DFT results

1. tetragonal V6ZnIn (space group P4/mmm, No. 123), (102) surface plane: r²SCAN electron work function 3.77 eV
2. hexagonal Cd2Au2S3 (space group P-6m2, No. 187): r²SCAN density ρ 6.73 g/cc, ΔE vs. competing phases 129 meV per atom, cohesive energy per atom 2.93 eV atom⁻¹, D(E_F) 0.07 per eV per atom
3. rhombohedral Ba2In2SnN4 (space group R-3m, No. 166): r²SCAN density ρ 7.13 g/cc, ΔE vs. competing phases 232 meV per atom, cohesive energy per atom 3.74 eV atom⁻¹
4. orthorhombic Li3Mg2Ni2RuO8 (space group Cmm2, No. 35): r2SCAN+U bulk modulus 143 GPa